PET-OMat-S (machine-learned potential) predicts that CoGePtSi (Pm, monoclinic) has a formation energy of -0.44 eV per atom. PBEsol gives O6SiSnZn2 (P21/c, monoclinic) a formation energy of -1.88 eV per atom.